Calculated properties

amorphous SiO2 with 4.1 OH per 100 Å² of surface, reaction O-H* + Ta(NMe2)5 → O-Ta(NMe2)4* + HNMe2 (Ta(NMe2)5 = pentakis(dimethylamido)tantalum) at a full inhibitor layer of bis(dimethylamino)dimethylsilane (bound by SiMe2(NMe2)2 + H* → SiC4H12N* + C2H7N; 2.1 per nm²), 1.45 nm² cell, gas at 10 Pa / transition-state theory on ωB97M-V//r²SCAN+rVV10 (remark: not checked against measurements; an unconfirmed saddle; one patch of a glass that a learned potential made; the slab has a lower form; with estimated vibrations) / log10 of the site-normalized net reaction rate in s⁻¹ at 150 °C, with competing channels neglected: -8.8 / log10 of the site-normalized net reaction rate in s⁻¹ at 250 °C, with competing channels neglected: -8.3 / log10 of the site-normalized net reaction rate in s⁻¹ at 350 °C, with competing channels neglected: -7.9
clean (0001) facet of Ru, reaction Ru(dmbd)(CO)3 → C9H9O3Ru* + H* (by C-H scission; Ru(dmbd)(CO)3 = tricarbonyl(2,3-dimethylbutadiene)ruthenium) at a full inhibitor layer of ethanol (bound by EtOH → C2H5O* + ½ H2; 5.7 per nm²), 1.57 nm² cell, gas at 10 Pa / transition-state theory on r²SCAN+rVV10 (remark: not checked against measurements; an unconfirmed saddle; assumes that the H is carried off; the inhibitors move aside, over an unknown barrier; with estimated vibrations) / log10 of the site-normalized net reaction rate in s⁻¹ at 150 °C, with competing channels neglected: -19.7 / log10 of the site-normalized net reaction rate in s⁻¹ at 250 °C, with competing channels neglected: -16.5 / log10 of the site-normalized net reaction rate in s⁻¹ at 350 °C, with competing channels neglected: -14.2
amorphous Si3N4 with surface densities of 4.3 NH2 and 4.3 NH per nm², reaction N-H* + MoO2Cl2 → N-MoO2Cl* + HCl at a full inhibitor layer of dichlorodimethylsilane (bound by SiMe2Cl2 + H* → SiC2H6Cl* + HCl; 2.6 per nm²), less one molecule per cell,, 1.16 nm² cell, gas at 10 Pa / transition-state theory on r²SCAN+rVV10 (remark: not checked against measurements; from a constrained structure, not a true saddle; its edge-sharing tetrahedra may be unusually reactive; one patch of a glass that a learned potential made; the products lie above the transition state; the slab has a lower form; with estimated vibrations) / log10 of the site-normalized net reaction rate in s⁻¹ at 250 °C, with competing channels neglected: 0.0 / log10 of the site-normalized net reaction rate in s⁻¹ at 400 °C, with competing channels neglected: 0.4 / log10 of the site-normalized net reaction rate in s⁻¹ at 550 °C, with competing channels neglected: 0.6
amorphous Al2O3 with 7.2 OH per nm², reaction O-H* + MoO2Cl2 → O-MoO2Cl* + HCl at a full inhibitor layer of aniline (bound by aniline + OH* → C6H6N* + H2O; 4.5 per nm²), less one molecule per cell,, 1.11 nm² cell, gas at 10 Pa / transition-state theory on r²SCAN+rVV10 (remark: not checked against measurements; a structure isn't fully relaxed; from a constrained structure, not a true saddle; one patch of a glass that a learned potential made; the slab has a lower form; with estimated vibrations) / log10 of the site-normalized net reaction rate in s⁻¹ at 250 °C, with competing channels neglected: -0.8 / log10 of the site-normalized net reaction rate in s⁻¹ at 400 °C, with competing channels neglected: -0.9 / log10 of the site-normalized net reaction rate in s⁻¹ at 550 °C, with competing channels neglected: -0.9
clean (110) facet of W, reaction Hf(NMe2)4 → Hf(NMe2)3* + NMe2* (Hf(NMe2)4 = tetrakis(dimethylamido)hafnium) at a full inhibitor layer of 2,2,6,6-tetramethyl-3,5-heptanedione (enol) (bound by Hthd → C11H19O2* + ½ H2; 1.3 per nm²), 1.48 nm² cell, gas at 10 Pa / transition-state theory on rev-vdW-DF2//r²SCAN+rVV10 (remark: not checked against measurements; the product can fall back, so it assumes a further step that takes 1 s; with estimated vibrations) / log10 of the site-normalized net reaction rate in s⁻¹ at 150 °C, with competing channels neglected: -22.5 / log10 of the site-normalized net reaction rate in s⁻¹ at 250 °C, with competing channels neglected: -22.0 / log10 of the site-normalized net reaction rate in s⁻¹ at 350 °C, with competing channels neglected: -21.6
amorphous HfO2 with 6.7 OH per 100 Å² of surface, reaction O-[C6H11]* + MoO2Cl2 → O-MoOCl2(O[C6H11])* at a full inhibitor layer of 3-hexyne (bound by hexyne + H* → C6H11*; 2.5 per nm²), 1.19 nm² cell, gas at 10 Pa / transition-state theory on optB88-vdW//r²SCAN+rVV10 (remark: not checked against measurements; from a constrained structure, not a true saddle; one patch of a glass that a learned potential made; with estimated vibrations) / log10 of the site-normalized net reaction rate in s⁻¹ at 250 °C, with competing channels neglected: -9.3 / log10 of the site-normalized net reaction rate in s⁻¹ at 400 °C, with competing channels neglected: -7.4 / log10 of the site-normalized net reaction rate in s⁻¹ at 550 °C, with competing channels neglected: -6.6